Crystal	Symmetry	Case	Functional	Remark	Result
theta-Al2O3	-	vacancy–H complex (V_O–H_i), charge +1, at a 3-fold site of O, Cs symmetry, atom: the defect's H, with 3 Al as neighbours	r2SCAN	the H fills the vacancy	on-site force constant (stiffest axis, with all other atoms held) 8.59 eV/Å²; on-site force constant (middle axis, with all other atoms held) 2.90 eV/Å²; on-site force constant (softest axis, with all other atoms held) 2.81 eV/Å²; harmonic zero-point energy with H less that with D 59 meV
C	Fd-3m	Ge–O complex (GeC–OC), charge -2, Cs symmetry, atom: the defect's O, with 1 C and 1 Ge as neighbours	r2SCAN	-	on-site force constant (stiffest axis, with all other atoms held) 104.9 eV/Å²; on-site force constant (middle axis, with all other atoms held) 28.6 eV/Å²; on-site force constant (softest axis, with all other atoms held) 6.17 eV/Å²